Task: estimate the r²SCAN+rVV10 result for the reaction AlMe3 → AlMe2* + Me* (dissociative adsorption) on bare Cu2O(111) (slab area 1.24 nm² per cell) (remark: the reference surface relaxed to a lower form; charges from the smooth valence density).
Answer: net Bader charge on the gas-derived atoms with the products adsorbed 0.87 e

Task: estimate the r²SCAN+rVV10 result for the etch step SOCl2(g) → Cl (on 1 Ge) + SOCl (on 1 Ge and 1 O) (SOCl2 breaking its S-Cl bond) on pristine rutile GeO2(110) (supercell cross-section 1.07 nm²) (remark: sensitive to the slab's thickness; charges from the smooth valence density).
Answer: Σq_Bader (gas-derived atoms, TS) 0.03 e and net Bader charge on the atoms originating from the gas, with the products adsorbed 0.14 e